{"compound": "bare W(110) versus methylated amorphous SiO2 (SiOCH model) with 2.8 Si-CH3 per nm² and 1.4 OH per nm²", "system": "initial uptake of pentakis(dimethylamido)tantalum after the inhibitor (dimethylamino)trimethylsilane (100 Pa; a full layer wherever it stays), p_precursor = 10 Pa", "method": "transition-state theory on rev-vdW-DF2//r2SCAN+rVV10 (no better than guessing on published processes)", "remark": "this method missed its lab check on sticking probabilities; first steps on ideal surfaces, not a film's selectivity; one patch of a glass that a learned potential made; the slab may have a lower form; this approach missed its lab check on selectivity; uptake on W(110) is rough", "log10 of the uptake rate on W(110) over that on SiOCH (150 °C)": -29.5, "log10 of the uptake rate on W(110) over that on SiOCH (250 °C)": -24.7, "log10 of the uptake rate on W(110) over that on SiOCH (350 °C)": -21.4}